Ag(001) on TiAl-ended Ti3AlN(001) (antiperovskite structure) by r2SCAN+rVV10 -> work of separation (WoS) 2.40 J m-2, adhesion work (no more than twice the surface energy of the metal) 2.40 J m-2, θ$_c$ 31.5 degrees, interfacial distance 2.26 Å
tetragonal CuAl$_2$(101) on top of cubic TiN(100) by r2SCAN+rVV10 -> work of interfacial separation 1.36 J m-2, shortest distance across the interface 1.93 Å, contact potential difference Φ(CuAl$_2$) − Φ(TiN) 1.77 eV
cuprite Cu$_2$O(110) on top of cubic SrF$_2$(110) by r2SCAN+rVV10 -> work of interfacial separation 1.01 J m-2, shortest distance across the interface 1.89 Å, interface dipole Δ 1.98 eV
Pm-3m Sr3SnO(110) on F-43m BN(110) by r2SCAN+rVV10 with HSE06 band edges (remark: this method failed a lab check: a barrier's change between two metals on one substrate) -> n-type Schottky barrier 1.46 eV, p-type Schottky barrier 4.33 eV
P-3m1 TiSe2(0001) on Cmcm BaPdS2(110) by r2SCAN+rVV10 -> shortest distance across the interface 3.24 Å, interface dipole Δ 1.95 eV
Co(0001) on top of Hf-terminated orthorhombic perovskite-type SrHfO$_3$(101) by r2SCAN+rVV10 -> interfacial distance 2.22 Å
β-(Al$_x$Ga$_{1-x}$)$_2$O$_3$ (x = 0.25)/β-(Al$_x$Ga$_{1-x}$)$_2$O$_3$ (x = 0.75) heterostructure grown on β-Al$_{0.5}$Ga$_{1.5}$O$_3$(001) by a dielectric-dependent hybrid + SOC (remark: this method failed a lab check: barrier for holes) -> E$_v$(β-Al$_{0.5}$Ga$_{1.5}$O$_3$) - E$_v$(β-Al$_{1.5}$Ga$_{0.5}$O$_3$) 0.270 eV
C15 YRh$_2$(100) deposited on tetragonal WO$_3$(001) by r2SCAN+rVV10 with HSE06 band edges (remark: this method failed a lab check: a barrier's change between two metals on one substrate) -> n-type Schottky barrier -0.825 eV, p-type Schottky barrier 2.49 eV
antifluorite Li$_2$O(111) on top of cubic SrTiO$_3$(100) by r2SCAN+rVV10 -> work of interfacial separation 1.64 J m-2, shortest distance across the interface 1.85 Å, interface dipole Δ -2.02 eV
cubic KMgF$_3$(110)/tetragonal CuGaS$_2$(101) heterojunction by r2SCAN+rVV10 with HSE06 band edges -> E$_v$(KMgF$_3$) - E$_v$(CuGaS$_2$) -5.92 eV, E$_c$(KMgF$_3$) - E$_c$(CuGaS$_2$) 1.70 eV
1L-WSTe/1L-MoSeTe by r2SCAN+rVV10 -> interlayer binding energy per unit area 17.8 meV/Å^2, interlayer distance 3.97 Å, interface dipole Δ -0.0308 eV
cubic SrTiO$_3$(100)/tetragonal InGaP$_2$(100) [zincblende (110)] heterojunction, coincidence cell 3 by r2SCAN+rVV10 with HSE06 band edges -> E$_v$(SrTiO$_3$) - E$_v$(InGaP$_2$) -1.64 eV, E$_c$(SrTiO$_3$) - E$_c$(InGaP$_2$) -0.0826 eV